Calculated properties

Ni₂HfB₂ (space group I4/mmm) was studied in DFT-r2SCAN, where its permittivity at 633 nm (ε1) equals -6.0 and its permittivity at 633 nm (ε2) equals 17.
Within r2SCAN+U, KAgUCl6 (space group P-31c) is found to have a field gradient Vzz (K) of -0.51 ×10²¹ V/m², a field gradient's asymmetry (K) of 0.00, a quadrupole coupling size (K) of 0.747 MHz, a highest NQR line (K) of 0.373 MHz, a field gradient Vzz (Ag) of 0.66 ×10²¹ V/m² and a field gradient's asymmetry (Ag) of 0.00.
Within DFT-r2SCAN, LaPt2ZnGa2 (space group P-3m1) is found to have an interband ε2 (3 eV) of 12 and an interband ε2 (5 eV) of 8.2.
Ba2CuCr2F14 (space group C2/c) was studied in r2SCAN+U, where its electron density of states mass equals 11 m_e, its effective density of conduction states at 300 K equals 9.2e+20 per cm³, its distance to the next conduction band of its spin equals 0.00 eV, its distance to the conduction bottom of the other spin equals 2.01 eV, its hole density of states mass equals 13 m_e and its effective density of valence states at 300 K equals 1.1e+21 per cm³.
Ru₅NiY₆ (space group Cmmm) was studied in DFT-r2SCAN, where its mean Bader charge (Y) equals 1.50 e, its mean Bader charge (Ni) equals -1.15 e and its mean Bader charge (Ru) equals -1.57 e.
Within DFT-r2SCAN, NiMo₂Ti₂ (space group I4/mmm) is found to have a states at the Fermi level per eV per atom of its element (Ti 3d) of 0.60, a states at the Fermi level per eV per atom of its element (Mo 4d) of 0.24 and a states at the Fermi level per eV per atom of its element (Ni 3d) of 0.41.
Within r2SCAN+rVV10, C₁₄H₇Cl₂FN₂O₃ (space group P-1) is found to have a field gradient Vzz (F) of 27.4 ×10²¹ V/m² and a field gradient's asymmetry (F) of 0.17.
Within DFT-r2SCAN, CuMg₃Sc₄ (space group P4/mmm) is found to have a states at the Fermi level of 0.77 per eV per atom.